Simulation summary

PET-OMat-S (machine-learned potential) gives SrCaTiMnO6 (Pmmm) (+1.5% biaxial strain in the (001) plane) an energy difference ΔE with respect to the unstrained lattice of 5.030 meV per atom and a ⟨σ∥⟩ (tension positive) of 4.500 GPa.

PET-MAD-S 1.6 (machine-learned potential) gives As3Ga8P3Sb2 (Pm) (strained +5.4% in shear between [001] and [010]) an energy difference ΔE with respect to the unstrained lattice of 6.770 meV per atom and a τ_shear of 1.756 GPa.

PBE+D3(BJ) predicts that Bi3SbSeTe5 (Cm) ((100) plane strained biaxially by +1%) has an energy difference ΔE with respect to the unstrained lattice of 1.291 meV per atom and a ⟨σ∥⟩ (tension positive) of 0.640 GPa.

DFT-PBEsol gives paraelectric LiNbO3 (R-3c) (+3% uniaxial strain along [1-100]) an energy difference ΔE with respect to the unstrained lattice of 6.201 meV per atom and a uniaxial stress σ (positive in tension) of 6.505 GPa.

DFT-PBE gives W3Mo (P2/m) (+4.5% shear strain between [001] and [010]) an energy difference ΔE with respect to the unstrained lattice of 14.12 meV per atom and a τ_shear of 6.153 GPa.

DFT (r2SCAN) predicts that the indium gallium aluminum antimonide In3GaAl2Sb6 (P-4m2) ((001) plane strained biaxially by +2%) (remark: doubtful) has an energy difference ΔE with respect to the unstrained lattice of 5.706 meV per atom.

MACE-MPA-0 (machine-learned potential) gives zirconium dioxide (Pca21) (+1.6% uniaxial strain parallel to [001]) an energy difference ΔE with respect to the unstrained lattice of 2.984 meV per atom and a uniaxial stress σ (positive in tension) of 5.052 GPa.

SevenNet-l3i5 (machine-learned potential) predicts that the Ru-Co-Al compound RuCoAl2 (P4/mmm) ((001) plane strained biaxially by -0.8%) has an energy difference ΔE with respect to the unstrained lattice of 1.630 meV per atom and a ⟨σ∥⟩ (tension positive) of -2.591 GPa.

DFT-PBE gives the aluminum indium gallium arsenide AlIn2Ga3As6 (Cm) (strained +1.2% in shear between [001] and [010]) an energy difference ΔE with respect to the unstrained lattice of 0.385 meV per atom and a τ_shear of 0.425 GPa.

PET-OMat-S (machine-learned potential) gives a free-standing 2D crystal of Hf2S4Se2Zr (uniaxial strain of +1.6% parallel to the shortest primitive vector) an energy difference ΔE with respect to the unstrained lattice of 2.081 meV per atom and a uniaxial stress (tension positive) of 1.046 N/m.

PET-OMAD-S (machine-learned potential) predicts that In4Al2N5P (Cm) (+1.2% biaxial strain in the (001) plane) has an energy difference ΔE with respect to the unstrained lattice of 3.237 meV per atom and a ⟨σ∥⟩ (tension positive) of 2.775 GPa.

PET-MAD-S 1.6 (machine-learned potential) predicts that the rhodium boride Rh5B4 (P63/mmc) ((10-10) plane strained biaxially by -1.2%) has an energy difference ΔE with respect to the unstrained lattice of 2.922 meV per atom and a ⟨σ∥⟩ (tension positive) of -3.657 GPa.

DFT-PBEsol gives the Zn-Ga compound Zn5Ga (P-6m2) (uniaxial [1-100] strain of -4.5%, laterally clamped) (remark: doubtful) an energy difference ΔE with respect to the unstrained lattice of 15.69 meV per atom.

rigid-ion Morse (force field) predicts that BaSrTi2O6 (Fm-3m) (-1% uniaxial strain along [110]) has an energy difference ΔE with respect to the unstrained lattice of 0.966 meV per atom and a uniaxial stress σ (positive in tension) of -2.501 GPa.

PBEsol+D3(BJ) predicts that AsBi4IO4 (C2/m) (+0.75% uniaxial strain parallel to [100]) has an energy difference ΔE with respect to the unstrained lattice of 0.324 meV per atom and a uniaxial stress σ (positive in tension) of 0.714 GPa.

PET-OMAD-S (machine-learned potential) gives GeO6Si2 (C2) ((010) plane strained biaxially by +2.4%) an energy difference ΔE with respect to the unstrained lattice of 4.567 meV per atom and a ⟨σ∥⟩ (tension positive) of 2.226 GPa.

DFT-PBE gives Fe2Ni (P-3m1) (-1.2% biaxial strain in the (0001) plane) (remark: doubtful) an energy difference ΔE with respect to the unstrained lattice of 4.574 meV per atom.

PET-OMat-S (machine-learned potential) gives the Mn-Pt-Ni compound Mn2PtNi5 (P4/mmm) (uniaxial [100] strain of -3%, laterally clamped) an energy difference ΔE with respect to the unstrained lattice of 8.437 meV per atom and a uniaxial stress σ (positive in tension) of -7.582 GPa.

DFT-PBEsol gives the hafnium titanium oxide HfTi3O8 (Cmmm) (under biaxial strain of +1.5% in the (010) plane, other dimensions fixed) (remark: doubtful) an energy difference ΔE with respect to the unstrained lattice of 8.974 meV per atom.

SevenNet-l3i5+D3(BJ) (machine-learned potential) predicts that K2NiF4-type potassium tetrafluoromanganate(II) ((001) plane strained biaxially by +0.5%) has an energy difference ΔE with respect to the unstrained lattice of 0.222 meV per atom and a ⟨σ∥⟩ (tension positive) of 0.409 GPa.

GFN1-xTB (tight binding) predicts that Bi4TeSe3 (R-3m) (+2% biaxial strain in the (0001) plane, other dimensions held) has an energy difference ΔE with respect to the unstrained lattice of 19.47 meV per atom and a ⟨σ∥⟩ (tension positive) of 5.719 GPa.

DFT-PBE predicts that Y3CdAlS7 (P63) (+1.5% biaxial strain in the (0001) plane, other dimensions held) (remark: doubtful: it includes the strain energy of another functional's geometry) has an energy difference ΔE with respect to the unstrained lattice of -7.912 meV per atom.

PET-OMat-S+D3(BJ) (machine-learned potential) predicts that CdP2S6Zn (C2) ((001) plane strained biaxially by -2%) has an energy difference ΔE with respect to the unstrained lattice of 7.318 meV per atom and a ⟨σ∥⟩ (tension positive) of -2.925 GPa.

MACE-MPA-0 (machine-learned potential) predicts that galena (lead(II) sulfide) (Fm-3m) ((001) plane strained biaxially by +2.25%) has an energy difference ΔE with respect to the unstrained lattice of 9.779 meV per atom and a ⟨σ∥⟩ (tension positive) of 2.392 GPa.

PET-OMat-S (machine-learned potential) predicts that TaP (P-6m2) (+2.4% biaxial strain in the (0001) plane, other dimensions held) has an energy difference ΔE with respect to the unstrained lattice of 22.69 meV per atom and a ⟨σ∥⟩ (tension positive) of 9.170 GPa.

SevenNet-0 (machine-learned potential) predicts that B2 cobalt aluminide (+1.5% uniaxial strain parallel to [111]) has an energy difference ΔE with respect to the unstrained lattice of 2.135 meV per atom and a uniaxial stress σ (positive in tension) of 3.759 GPa.

SevenNet-l3i5 (machine-learned potential) gives the Ti-Co-Pt compound Ti4Co5Pt (P4/mmm) ((001) plane strained biaxially by +2%) an energy difference ΔE with respect to the unstrained lattice of 5.735 meV per atom and a ⟨σ∥⟩ (tension positive) of 3.611 GPa.

GFN1-xTB (tight binding) predicts that the tungsten molybdenum selenide WMoSe4 (P-6m2) ((0001) plane strained biaxially by +1.5%) has an energy difference ΔE with respect to the unstrained lattice of 4.768 meV per atom and a ⟨σ∥⟩ (tension positive) of 2.540 GPa.

DFT (r2SCAN) gives ReO3-type aluminium fluoride (under biaxial strain of +2% in the (001) plane, other dimensions fixed) an energy difference ΔE with respect to the unstrained lattice of 9.005 meV per atom and a ⟨σ∥⟩ (tension positive) of 6.737 GPa.

MACE-MPA-0+D3(BJ) (machine-learned potential) predicts that the hafnium zirconium titanium oxide HfZrTi2O8 (Pm) (uniaxial [001] strain of +2%, laterally clamped) has an energy difference ΔE with respect to the unstrained lattice of 3.167 meV per atom and a uniaxial stress σ (positive in tension) of 2.640 GPa.

PET-OMAD-S (machine-learned potential) predicts that Ba2PbSnO6 (P4/mmm) (+1% uniaxial strain along [110], other dimensions held) has an energy difference ΔE with respect to the unstrained lattice of 1.096 meV per atom and a uniaxial stress σ (positive in tension) of 2.306 GPa.

SevenNet-l3i5 (machine-learned potential) predicts that Pb2TiSnO6 (Pmm2) (+1.5% biaxial strain in the (001) plane) has an energy difference ΔE with respect to the unstrained lattice of 3.594 meV per atom and a ⟨σ∥⟩ (tension positive) of 2.882 GPa.